When Hf5TaN6 [Amm2] (+1.6% biaxial strain in the (001) plane, other dimensions held) is calculated with SevenNet-0 (machine-learned potential), the E(ε) − E(0) is 12.44 meV atom⁻¹ and the half-trace of the in-plane stress tensor (compression negative) is 10.40 GPa. When monoclinic Ge4SSeTe2 [Pm] ((001) in-plane biaxial strain of -0.8%) is calculated with optB88-vdW, the E(ε) − E(0) is 1.037 meV atom⁻¹ and the half-trace of the in-plane stress tensor (compression negative) is -0.610 GPa. When monoclinic SiGe3O8 [C2] (under uniaxial strain of +3% in the [100] direction) is calculated with DFT (PBEsol), the E(ε) − E(0) is 1.488 meV atom⁻¹ and the uniaxial stress (tension positive) is 1.122 GPa. We ran PBE+D3(BJ) on cinnabar-type mercury selenide [P3221] ((0001) in-plane biaxial strain of +2.25%) and found that its E(ε) − E(0) is 2.901 meV atom⁻¹ and its half-trace of the in-plane stress tensor (compression negative) is 0.757 GPa.